When an interstitial N atom in beta-silicon carbide (M_tot = 0 μ_B at q = +1, M_tot = 1 μ_B at q = 0) is calculated with DD-r2SCAN + one-dimensional multiphonon theory with HSE06 coupling (remark: the spin is unsure; a lower electronic state was found; other routes probably dominate; such values missed their lab check badly, and real capture can be far faster), the electron capture cross-section σn at room temperature via direct multiphonon emission, defect charge q = +1 before capture is 4.9e-23 cm².
When a Si-for-Ga substitution complexed with a vacancy on the Ga sublattice in wurtzite gallium nitride (M_tot = 1 μ_B at q = -1, M_tot = 0 μ_B at q = -2) is calculated with r2SCAN + one-dimensional multiphonon theory with HSE06 coupling (remark: from an extrapolated curve; other routes probably dominate; such values missed their lab check badly, and real capture can be far faster), the hole capture cross section by direct multiphonon emission at room temperature for the defect in charge state -2 is 4.2e-19 cm².